- orthorhombic BaAg2AlSe4 [I222], neutral silver-on-aluminum antisite defect, 32-atom cell, from the pure elements: r²SCAN formation energy 3.81 eV